Simulation summary

r2SCAN, from the Fermi surface run on Ru2GaAl (Fm-3m) finished: mean plasma frequency = 7.23 eV
r2SCAN, from the Fermi surface run on AlFe (R-3m, #166) finished: mean plasma frequency = 3.28 eV
r2SCAN, from the Fermi surface run on TiCo2Ge (Fm-3m, #225) finished: mean plasma frequency = 2.95 eV
r2SCAN, from the Fermi surface run on AlNiSc (Imma, #74) finished: mean plasma frequency = 4.22 eV